TiVS2 [P-31m] | vdW-DF2 (remark: doubtful) | mixing energy relative to TiS and VS in the P63/mmc structure -0.750 meV atom⁻¹
S₃Ti₂V [P6₃22, No. 182] | HSE06 (remark: doubtful: it includes the strain energy of another functional's geometry) | mixing energy relative to TiS and VS in the P63/mmc structure -0.922 meV atom⁻¹